Within AM05, a P dopant on a C site (P_C) (site 3 of 3) in Hf3ZrC3N in R3m, no. 160 (1 out of 12) is found to have a DOS within ~0.4 eV of E_F of 0.194 states/eV per atom.

Sr2TiTaO6 in P4/mmm, no. 123 was studied in DFT-PBE, where its cell parameter a equals 4.010 Å and its lattice parameter c equals 8.033 Å.

Within DFT-PBE, a sheet of WSTe in R3m (1 layer) (remark: doubtful) is found to have an electron affinity χ of 3.0 eV.

Within DFT-PBE, a neutral H monovacancy (V_H) (site 1 of 2) in a sheet of ordered Mg0.5Zn0.5H2O2 (supercell of 20 atoms) is found to have a total magnetic moment per cell of 1 Bohr magnetons and a maximum spin magnetic moment on a single atom of 0.485 Bohr magnetons.

Within DFT-PBEsol, Ta3CN2 in Ama2, no. 40 (remark: doubtful: it includes the strain energy of another functional's geometry) is found to have a ΔE_f of -1.2 eV atom⁻¹.

β-silicon carbide was studied in DFT-PBE, where its maximum zone-centre phonon frequency ω_max of the modelled cell equals 804.8 cm^-1.

Within DFT-PBEsol, AlBN2 in Cm, no. 8 is found to have a mean atomic volume of 8 Å³/atom.

TaWSi4 in Cmmm, no. 65 was studied in DFT-PBE (remark: doubtful: it includes the strain energy of another functional's geometry), where its ΔE_f equals -0.4 eV atom⁻¹.

A Hf dopant on a Ta site (Hf_Ta) (site 3 of 3) in Ta3VO10 in Amm2, no. 38 (1 out of 9) was studied in DFT-PBE (remark: doubtful: it includes the strain energy of another functional's geometry), where its substitution energy E_sub equals 0.5 eV.

ordered Al0.5Ga1.5NP in P3m1, no. 156 was studied in PET-OMAD-S (machine-learned potential) (remark: doubtful: the cell and its end members may not have kept one structure), where its ΔE_mix vs. P3m1 Al2NP and P3m1 Ga2NP equals 28.47 meV per atom.

A Ta dopant on a Sn site (Ta_Sn) in SnSSe in P-3m1, no. 164 ((0001) biaxial strain ε_∥ = -0.8% (ordered-cell indexing), 12.5% Ta) was studied in PBE+D3(BJ) (remark: doubtful: the moment doesn't fit the electron count, so bands are partly filled on this k-mesh), where its computed E_LUMO − E_HOMO equals 0.000 eV.

Within PBEsol+D3(BJ), a Sb dopant on a Ca site (Sb_Ca) in hydrophilite (calcium chloride) (dopant: Sb, 25%) is found to have a total magnetic moment per cell of 1 Bohr magnetons and a maximum spin magnetic moment on a single atom of 0.346 Bohr magnetons.